damiaoite (PtIn2), uniaxial strain ε = +0.75% along [110] / r2SCAN meta-GGA / lowest Γ-point phonon frequency excluding acoustic modes (imaginary reported as negative) 134.4 cm⁻¹
Mn2CoSn [F-43m], uniaxial strain ε = -2.4% along [111] / MACE-MPA-0 (machine-learned potential) / lowest Γ-point phonon frequency excluding acoustic modes (imaginary reported as negative) 150.1 cm⁻¹
Si4C3Ge [Pmm2], +2% biaxial strain in the (001) plane, other dimensions held / PET-MAD-S 1.6 (machine-learned potential) / lowest Γ-point phonon frequency excluding acoustic modes (imaginary reported as negative) 164.1 cm⁻¹
RuB2 [Pmmn], biaxial ε∥ = +0.5%, (100) plane / r2SCAN meta-GGA / lowest Γ-point phonon frequency excluding acoustic modes (imaginary reported as negative) 138.8 cm⁻¹
AuPN2 [I-42d] / PET-OMat-S (machine-learned potential) / lowest Γ-point phonon frequency excluding acoustic modes (imaginary reported as negative) 47.87 cm⁻¹
Be2PN3 [Cmc21], at 2.5 GPa / DFT (PBEsol) / lowest Γ-point phonon frequency excluding acoustic modes (imaginary reported as negative) 315.6 cm⁻¹ / average high-frequency dielectric constant 4.670 / zero-frequency electronic refractive index (directional average) 2.161
ZnSb2Se [R3m], on the lattice of ZnSb2Te / r2SCAN+D3(BJ) / lowest Γ-point phonon frequency excluding acoustic modes (imaginary reported as negative) 35.72 cm⁻¹
MoGeO2 [R-3m], uniaxial strain ε = -3% along [11-20] / HSE12s / lowest Γ-point phonon frequency excluding acoustic modes (imaginary reported as negative) 84.11 cm⁻¹
In5As3SO2 [Pmm2], uniaxial strain ε = +1.6% along [100] / PET-OMat-S (machine-learned potential) / lowest Γ-point phonon frequency excluding acoustic modes (imaginary reported as negative) 24.56 cm⁻¹
RhCuAl2 [Fm-3m] / DFT (PBEsol) / lowest Γ-point phonon frequency excluding acoustic modes (imaginary reported as negative) 134.8 cm⁻¹ / dimensionless electron–phonon coupling λel-ph 0.535 / average distance an electron travels between collisions at 300 K 9.146 nm
CoNi2CuAl4 [Pmmm] / SevenNet-l3i5 (machine-learned potential) / lowest Γ-point phonon frequency excluding acoustic modes (imaginary reported as negative) 85.08 cm⁻¹
zircon (ZrSiO4), biaxial ε∥ = +3%, (110) plane / r2SCAN+D3(BJ) / lowest Γ-point phonon frequency excluding acoustic modes (imaginary reported as negative) 150.0 cm⁻¹ / average high-frequency dielectric constant 3.929 / zero-frequency electronic refractive index (directional average) 1.982 [experiment: unstrained ZrSiO4 (zircon, I41/amd): electronic permittivity 3.84 (above 10^12 Hz), refractive index 1.95 (average)]
Cs2MgH4 [I4/mmm] / SevenNet-l3i5+D3(BJ) (machine-learned potential) / lowest Γ-point phonon frequency excluding acoustic modes (imaginary reported as negative) -236.2 cm⁻¹
Mn7Pd [Im-3m] / PET-OMat-S (machine-learned potential) / lowest Γ-point phonon frequency excluding acoustic modes (imaginary reported as negative) -77.30 cm⁻¹
RaS2 [C2/c] / HSE06 hybrid DFT / lowest Γ-point phonon frequency excluding acoustic modes (imaginary reported as negative) 50.32 cm⁻¹
Be2HgSSe2 [Cmc21] / HSE06 hybrid DFT / lowest Γ-point phonon frequency excluding acoustic modes (imaginary reported as negative) 44.38 cm⁻¹
Ge2ZnS2Te [P3m1], lattice parameters set to Ge2SnS2Te values / DFT (PBEsol) / lowest Γ-point phonon frequency excluding acoustic modes (imaginary reported as negative) 35.61 cm⁻¹
Si5C [P3m1] / DFT (PBEsol) / lowest Γ-point phonon frequency excluding acoustic modes (imaginary reported as negative) 95.53 cm⁻¹
Cd2PbSSeTe [I4mm] / PET-MAD-S 1.6 (machine-learned potential) / lowest Γ-point phonon frequency excluding acoustic modes (imaginary reported as negative) 28.29 cm⁻¹
NaCuHgSnSe4 [I-4], biaxial ε∥ = +2.4%, (110) plane / DFT (PBEsol) / lowest Γ-point phonon frequency excluding acoustic modes (imaginary reported as negative) 32.85 cm⁻¹
Ba2CaTe3 [P-3m1] / DFT-LDA / lowest Γ-point phonon frequency excluding acoustic modes (imaginary reported as negative) 59.83 cm⁻¹
TiIr7 [Fm-3m], biaxial ε∥ = +2%, (001) plane / DFT (PBEsol) / lowest Γ-point phonon frequency excluding acoustic modes (imaginary reported as negative) 93.76 cm⁻¹
Cu4Si [I4/m] / HISS / lowest Γ-point phonon frequency excluding acoustic modes (imaginary reported as negative) 121.1 cm⁻¹
Sr2SeI2 [P-3m1] / r2SCAN+D3(BJ) / lowest Γ-point phonon frequency excluding acoustic modes (imaginary reported as negative) 45.95 cm⁻¹